[PBEsol against the same mixture relaxed again] SrCu₉Zn₄ [I4/mcm, No. 140], compare: mixture: formation energy with respect to competing phases (PBEsol) = -2 meV atom⁻¹
[PBEsol against the same mixture relaxed again] In3S4 [Fd-3m], compare: mixture: formation energy with respect to competing phases (PBEsol) = 45 meV atom⁻¹
[PBEsol against the same mixture relaxed again] Ga₂Ge₃O₉ [Cm, No. 8], compare: mixture: formation energy with respect to competing phases (PBEsol) = 32 meV atom⁻¹
[PBEsol against the same mixture relaxed again] Be₂TeSe [I-42d, No. 122], compare: mixture: formation energy with respect to competing phases (PBEsol) = 23 meV atom⁻¹